Simulation summary

(V_O + F) near the interface of amorphous SiO$_{2}$ with overlying orthorhombic Hf$_{0.5}$Zr$_{0.5}$O$_{2}$(100), 1.8 Å from interface 1, on the orthorhombic Hf$_{0.5}$Zr$_{0.5}$O$_{2}$ side; r²SCAN (remark: one site in one model; not checked against measurements); E$_{b}$(F) at constant q = +1 (vs. free F atom, E$_{b}$ > 0 means bound): 7.14 eV; E$_{b}$(F) at constant q = 0 (vs. free F atom, E$_{b}$ > 0 means bound): 6.16 eV; binding energy (positive if bound) relative to a free F atom (Fermi level at the CBM of orthorhombic Hf0.5Zr0.5O2): 5.92 eV
O vacancy plus F close to the interface between SiO$_{2}$ and a polar face of GaN, amorphous SiO$_{2}$ on GaN(000$\bar{1}$) (N face), interface no. 2, 1.4 Å from the interface into the SiO$_{2}$; HSE (remark: one site in one model; not checked against measurements); E$_{b}$(F) at constant q = +1 (vs. free F atom, E$_{b}$ > 0 means bound): 6.34 eV; E$_{b}$(F) at constant q = 0 (vs. free F atom, E$_{b}$ > 0 means bound): 3.71 eV; energy released on binding a free F atom with the Fermi level at the bottom of the GaN conduction band: 4.40 eV
V_O–F complex near the a-HfO$_{2}$/a-Al$_{2}$O$_{3}$ interface, a-HfO$_{2}$ side of interface 1, d = 5.5 Å; r²SCAN (remark: one site in one model; includes a wider rearrangement of the stack; not checked against measurements); E$_{b}$(F) at constant q = +1 (vs. free F atom, E$_{b}$ > 0 means bound): 7.31 eV; binding energy E$_{b}$ referenced to an isolated F atom, positive for a bound state, for the Fermi level at the conduction band minimum of amorphous HfO$_{2}$: 6.21 eV
Ge dangling bond (backed by three Ge) with added F near the interface of GeO2 on Ge(001) (model 2), 2.3 Å from interface 1 on the Ge side; r²SCAN (remark: one site in one model; the site was built around H, so may be tight; a lower structure may be missing; not checked against measurements); E$_{b}$(F) at constant q = 0 (vs. free F atom, E$_{b}$ > 0 means bound): 4.81 eV; E$_{bind}$ (isolated F atom reference, E$_{F}$ = E$_{VBM}$(Ge), > 0 if bound): 4.60 eV; fluorine binding energy referenced to the free atom for a Fermi level in the middle of the germanium band gap (positive when bound): 4.47 eV; energy required to remove F as a free atom with E$_{F}$ at the bottom of the Ge conduction band: 4.34 eV